compound  system  functional  remark  Gibbs energy of the fifth transition state relative to the separated reactants (2 H transfers, 25 °C) [kJ/mol]  Gibbs energy of the product complex relative to the separated reactants (25 °C) [kJ/mol]
Si–Sn bond cleavage in SiH2(OH)-SnH3 (a cluster model of SiGeSn) by HF2⁻ in aqueous solution  3 further explicit waters, etchant at 1 mol/L, associative path  LC-ωPBE-D3(BJ)/SMD//B3LYP-D4  this method missed its lab check  27.3  -78.5